Simulation summary

compound; system; functional; ZPE correction to the reactant adsorption energy [eV]; ZPE correction to ΔE_rxn (product relative to separated reactants) [eV]
Si(100)-(2×1), with one F on each dimer atom; "etch step F2(g) → F (on a further Si) + F (on the site's own Si), with the surface's Si-Si (the named bond) parted (the first reaction of F2 near the Si-Si back bond of (*O)(*Si)(*SiF)SiF; O inserted in one of its back bonds), 1.18 nm² cell"; r²SCAN+rVV10; 0.01; 0.04